First-principles data

Compound & System & Functional & Remark & ΔE$_{rxn}$ [eV] \\
\hline
•Ga≡N3 defect near the interface of SiO$_2$ on polar-face GaN & 0.7 Å into the GaN from interface 1, the Ga face, (0001), of GaN against SiO2, total charge 0, reaction: Ga-H → bare Ga + H on a nearby anion & DFT-HSE06 & one path at one site in one model; not checked against measurements & 1.89 \\